Computed values

## grain-boundary Zr in bcc Mo, S3 (111)[1-10] symmetric tilt boundary, solute swapped for a Mo atom 1.9 Å from the plane of the boundary, one per 0.69 nm² of boundary area
DFT (r2SCAN) results
remark: this method missed its lab check
segregation energy from a substitutional site in bulk Mo (negative if bound): -0.59 eV